LiCa3RuO6 [R-3c] by r²SCAN → magnetization M 0.0 μB/atom
barium diazenide [I4/mmm] by r²SCAN → magnetization M 0.0 μB/atom
Cd3IrO6 [R3] by r²SCAN (remark: the magnetic order is undecided) → magnetization M 0.0 μB/atom
BaB2C4 [P-6] by r²SCAN → magnetization M 0.0 μB/atom
LaGa3O6 [P2_1/c] by r²SCAN → magnetization M 0.0 μB/atom
Ba4Mn2ScSbO10F [I4_1md] by r²SCAN → magnetization M 0.0 μB/atom
Ru2Be17 [P-6m2] by r²SCAN → magnetization M 0.0 μB/atom
In2SiO3 [Pnma] by r²SCAN → magnetization M 0.0 μB/atom
VCo2Pt [I-4m2] by r²SCAN → magnetization M 0.5 μB/atom
Nb3In6Si [Cm] by r²SCAN → magnetization M 0.0 μB/atom
Ba2CaY2C3 [P2_1/m] by r²SCAN (remark: the magnetic order is undecided) → magnetization M 0.0 μB/atom
TiTa3O8 [Immm] by PBEsol → magnetization M 0.0 μB/atom
CoAlB [C2/m] by r²SCAN → magnetization M 0.1 μB/atom
Ba2MnF7 [C2/c] by r²SCAN+U → magnetization M 0.0 μB/atom
Co2IrSn [P-3] by r²SCAN (remark: the magnetic order is undecided) → magnetization M 1.0 μB/atom
ZrVGe2 [P4/nmm] by r²SCAN (remark: the magnetic order is undecided) → magnetization M 0.0 μB/atom